{"compound": "orthorhombic BaSrBi (100)", "space_group": "Imm2", "system": "10.3 Å film", "method": "DFT-PBEsol", "E_surf [J/m2]": 0.40}